DFT results

formula  system  functional  remark  result
a free-standing (001) film of 6 cation layers cut from tetragonal (P42/nmc) Hf0.5Zr0.5O2  indexed on a 3.6 × 3.6 × 5.2 Å cell, Hf and Zr in alternate planes, with 1 × (O added as a peroxide) on each face per 26 Å² cell  HSE06 on r2SCAN+rVV10 geometries  not checked against measurements; the bare film is only metastable; it may have no barrier to the lower form; only metastable  peroxide formation energy per added O, referenced to the clean slab and O2 (negative = exothermic) 0.238 eV; ionisation energy change ΔIE from the bare film (bulk band-edge reference, two-face average) 0.01 eV
unsupported 8-cation-layer HfO2 (112) slab cleaved from the tetragonal P42/nmc phase  Miller indices refer to a 3.6 × 3.6 × 5.2 Å cell, 1 O per 36 Å² cell on each surface replaced by 2 F each  one-shot HSE06 on r2SCAN+rVV10 orbitals and geometries  not checked against measurements; the bare film is only metastable; it may have no barrier to the lower form; only metastable  reaction energy relative to the bare film per O replaced by 2 F, consuming HF and releasing H2O (negative if favorable) -3.416 eV; ionisation energy change ΔIE from the bare film (bulk band-edge reference, two-face average) 2.86 eV
free-standing (011) slab of polar orthorhombic (Pca21) ZrO2 with 8 cation layers  polar axis ∥ c, double-sided H2O adsorption at 4 per 38 Å² per face  LDA on r2SCAN+rVV10 geometries  the same calculation in r2SCAN+rVV10 missed its lab check; includes the effect of the field from its faces' net charge; the bare film is only metastable  [E(slab + n H2O) − E(bare slab) − n E(H2O)]/n -1.557 eV